DFT results

1. C6ON4 (space group No. 14), (010)-oriented surface: r2SCAN+rVV10 surface formation energy 0.18 J/m2
2. Nd3N2SeBr (space group No. 62), (201)-oriented surface: r2SCAN+D4 surface formation energy 0.62 J/m2
3. Ca8Ga2Al (space group No. 12): r2SCAN+rVV10 degree of elongation of the equilibrium particle shape 1.04, flatness of the Wulff construction 1.078, Wulff area ratio A_{hkl}/A_total for the dominant form 25 %, average surface energy of the equilibrium crystal shape 0.73 J/m2, formation energy of a 5 nm nanoparticle -0.110 eV per atom, particle sphericity from the Wulff construction 0.94
4. ScSbS3 (space group No. 11): r2SCAN rigidity modulus 15 GPa, Young's modulus (Y) 37 GPa
5. Cu2CdSnSeS3 (space group No. 8), Fe_i: r2SCAN, against HSE06's band edges depth of the donor charge transition level from the CBM 0.04 eV, depth of the defect's deepest level from the nearer band edge 0.41 eV
6. La2O2(SO4) (space group No. 15): r2SCAN+rVV10 incompressibility 117 GPa
7. VNi2Ir (space group No. 139): r2SCAN ΔEf -0.28 eV per atom
8. Fe3B2 (space group Cmmm): r2SCAN incompressibility 214 GPa